{"compound": "isokite (CaMgPO4F)", "system": "[100]–[010] shear strain: +1.12%", "method": "DFT (PBEsol)", "lowest optical phonon at the zone centre (negative if imaginary) [cm⁻¹]": 47.96, "mean electronic relative permittivity": 2.787, "long-wavelength refractive index (mean over directions)": 1.669, "measured": "unstrained CaMgPO4F (isokite, C2/c): refractive index = 1.594 (at 589 nm, monoclinic)"}
{"compound": "NaAl2S3I", "space_group": "Cm, #8", "method": "hybrid DFT (HSE06)", "calculated band gap [eV]": 3.40}
{"compound": "silver tungsten sulfide Ag2WS4", "space_group": "I-42m, #121", "system": "+2% [100] uniaxial strain", "method": "rVV10", "energy relative to the unstrained cell [meV/atom]": 1.781, "uniaxial stress, positive in tension [GPa]": 1.133}
{"compound": "indium telluride In2Te5", "space_group": "I4/m, #87", "system": "-4.5% equibiaxial strain in (001)", "method": "DFT (r2SCAN)", "remark": "without LO-TO splitting", "highest zone-center phonon [cm⁻¹]": 194}
{"compound": "Ca2Sn4SeS5", "space_group": "Cmmm", "method": "PET-OMat-S (machine-learned potential)", "volume [Å³ per atom]": 25.1}
{"compound": "Ta-Zn-Bi compound TaZnBi", "space_group": "I4/mmm, #139", "method": "PET-OMat-S (machine-learned potential)", "lowest optical phonon at the zone centre (negative if imaginary) [cm⁻¹]": 59.01}
{"compound": "BiSbNb2O8", "space_group": "I-4", "method": "SevenNet-0 (machine-learned potential)", "formation energy [eV per atom]": -2.03}
{"compound": "Cu", "system": "+2% [001] uniaxial strain", "method": "PET-OMAD-S (machine-learned potential)", "energy relative to the unstrained cell [meV/atom]": 1.115, "uniaxial stress, positive in tension [GPa]": 1.632}
{"compound": "LiMgCuSn", "space_group": "F-43m", "method": "PET-OMAD-S (machine-learned potential)", "formation energy [eV per atom]": -0.25}
{"compound": "LuH2Br", "space_group": "R-3m", "method": "MACE-MPA-0+D3(BJ) (machine-learned potential)", "volume [Å³ per atom]": 14.6}
{"compound": "HgAlTlSnBr4", "space_group": "Cm, #8", "method": "SG4", "formation energy [eV per atom]": -0.55}
{"compound": "Mg-Hf-Ru compound Mg3Hf2Ru", "space_group": "P4/mmm, #123", "method": "DFT (LDA)", "density of states within about 0.2 eV of the Fermi level [states/eV per atom]": 0.853}